First-principles data

formula & symmetry & system & theory & remark & result \\
\hline
orthorhombic La2STe2 & #36 & - & LDA & - & computed largest E_g near the Fermi energy 1.138 eV; computed HOMO-LUMO energy gap ΔE_HL 1.138 eV \\
monoclinic ZnC4H2O4 & #15 & P_C (next to 1 H), 6.25% P & HSE06 & doubtful & computed largest E_g near the Fermi energy 2.252 eV \\